Computed values

compound  case  method  remark  result
clean (0001) surface of cobalt  S atom (in C2H5S; bonded to C, and to 3 Co of the surface) of the adsorbed product of the step EtSH → SEt* + H* (EtSH dissociates at a bond to H), at a coverage of 1.19/nm²  PBEsol ΔSCF on r2SCAN+rVV10 geometries  not checked against measurements; the product may have lower forms  core-level S 2p3/2 binding-energy shift (relative to S bonded to H and C in gaseous EtSH, after adding the adsorbate-free surface's work function) -1.83 eV
bare Ru(0001)  S atom (bonded to H and C, and to 2 Ru of the surface) of intact adsorbed EtSH, coverage 0.99 per nm²  RPBE ΔSCF on r2SCAN+rVV10 geometries  not checked against measurements; at best metastable, as a reacted form is lower  core-level S 2p3/2 binding-energy shift (relative to S bonded to H and C in gaseous EtSH, after adding the adsorbate-free surface's work function) -0.26 eV
fully oxygen-covered TiN(111), with the O adatoms extending the N sublattice and a third of them carrying H  S atom (in F4S, which has no bond to the surface; bonded to 4 F) of reacted SF6 (split into F4S (with no bond to the surface) and 2 × F (on Ti)), at a coverage of 1.08/nm²  RPBE ΔSCF on r2SCAN+rVV10 geometries  not checked against measurements; an idealized termination; other products may be lower; a charge-transfer final state, so the main line may lie higher  XPS chemical shift of S 2p3/2 vs. S bonded to 6 F in SF6(g) (adsorbate-free surface work function added) -8.06 eV
clean RuAl(110)  S atom (in OS; bonded to O, and to 2 Ru of the surface) of reacted SOCl2 (split into OS (on Al and Ru) and 2 × Cl (on Al and Ru)), at a coverage of 1.00/nm²  RPBE ΔSCF on r2SCAN+rVV10 geometries  not checked against measurements; other products may be lower  ΔBE(S 2p3/2) vs. S bonded to O and 2 Cl in SOCl2(g) (adsorbate-free surface work function added) -6.45 eV
clean C54 TiSi2(001) surface  S atom (bonded to 2 C, and to Ti of the surface) of intact adsorbed thiophene, at a coverage of 0.64/nm²  RPBE ΔSCF on r2SCAN+rVV10 geometries  not checked against measurements; the thin slab distorts; the surface is metastable, as it has a lower form  core-level S 2p3/2 binding-energy shift (relative to S bonded to 2 C in gaseous thiophene, after adding the adsorbate-free surface's work function) -2.80 eV
clean (110) surface of molybdenum  S atom (bonded to 4 Mo of the surface) of reacted SF6 (split into S (on Mo) and 6 × F (on Mo)), at a coverage of 0.89/nm²  RPBE ΔSCF on r2SCAN+rVV10 geometries  not checked against measurements; other products may be lower  XPS chemical shift of S 2p3/2 vs. S bonded to 6 F in SF6(g) (adsorbate-free surface work function added) -13.48 eV
a-HfO2 (6.7 OH/nm²)  S atom (in ClOS; bonded to O and Cl, and to O of the surface; accepting an H bond from O) of reacted SOCl2 (split into ClO2S (with O from the slab, on Hf) and Cl (on Hf)), at a coverage of 0.84/nm²  HSE06 ΔSCF on r2SCAN+rVV10 geometries  not checked against measurements; one small patch, and a learned potential made the glass; other products may be lower; less sure, as electrons probably drifted into a level that the hole pulls down  S 2p3/2 binding energy shift vs. gaseous SOCl2 (reference S bonded to O and 2 Cl) -2.79 eV
hydroxylated MgO(111), with 13.1 bridging OH per nm²  S atom (in C2H5S, which has no bond to the surface; bonded to C) of the adsorbed product of the step OH* + EtSH → SEt* + H2O, coverage 1.09 per nm²  r2SCAN ΔSCF on r2SCAN+rVV10 geometries  not checked against measurements; the product may have lower forms  binding-energy shift ΔE_b of the S 2p3/2 photoelectron peak from that of S bound to H and C in gas-phase EtSH -5.13 eV; initial-state part of the S 2p3/2 shift (relative to S bonded to H and C in gaseous EtSH) -3.29 eV; final-state (screening) part of the S 2p3/2 shift (relative to S bonded to H and C in gaseous EtSH) -1.84 eV
clean (010) face of orthorhombic NiSi (Pnma, shortest axis b)  S atom (bonded to H and C, and to Ni of the surface) of intact adsorbed EtSH, at a coverage of 0.89/nm²  r2SCAN ΔSCF on r2SCAN+rVV10 geometries  not checked against measurements; the thin slab distorts; the surface is metastable, as it has a lower form; at best metastable, as a reacted form is lower  core-level S 2p3/2 binding-energy shift (relative to S bonded to H and C in gaseous EtSH, after adding the adsorbate-free surface's work function) -0.71 eV; initial-state part of the S 2p3/2 shift (relative to S bonded to H and C in gaseous EtSH, after adding the adsorbate-free surface's work function) 1.99 eV; final-state (screening) part of the S 2p3/2 shift (relative to S bonded to H and C in gaseous EtSH, after adding the adsorbate-free surface's work function) -2.70 eV
clean (111) surface of iridium  S atom (in F3S; bonded to 3 F, and to Ir of the surface) of reacted SF6 (split into F3S (on Ir) and 3 × F (on Ir)), at a coverage of 0.98/nm²  PBEsol ΔSCF on r2SCAN+rVV10 geometries  not checked against measurements; other products may be lower  XPS chemical shift of S 2p3/2 vs. S bonded to 6 F in SF6(g) (adsorbate-free surface work function added) -6.10 eV
amorphous SiO2 after drying, with 1.4 free OH/nm² and exposed, strained Si centers  S atom (bonded to H and C, and to Si of the surface) of intact adsorbed MeSH, at a coverage of 0.69/nm²  HSE06 ΔSCF on r2SCAN+rVV10 geometries  not checked against measurements; one small patch, and a learned potential made the glass; the surface is metastable, as it has a lower form  core-level S 2p3/2 binding-energy shift (relative to S bonded to H and C in gaseous MeSH) 1.77 eV
clean (111) surface of copper  S atom (bonded to 2 C, and to Cu of the surface) of intact adsorbed thiophene, at a coverage of 1.14/nm²  r2SCAN ΔSCF on r2SCAN+rVV10 geometries  not checked against measurements  core-level S 2p3/2 binding-energy shift (relative to S bonded to 2 C in gaseous thiophene, after adding the adsorbate-free surface's work function) -0.74 eV; initial-state part of the S 2p3/2 shift (relative to S bonded to 2 C in gaseous thiophene, after adding the adsorbate-free surface's work function) 1.99 eV; final-state (screening) part of the S 2p3/2 shift (relative to S bonded to 2 C in gaseous thiophene, after adding the adsorbate-free surface's work function) -2.73 eV